Computed values

Task: estimate the HSE06 hybrid DFT result for a neutral S vacancy (site 1 of 2) in Cu2CdSnS3Se in Cm (32-atom cell, from the pure elements) (remark: doubtful: it includes the strain energy of another functional's geometry).
Answer: formation enthalpy 1.6 eV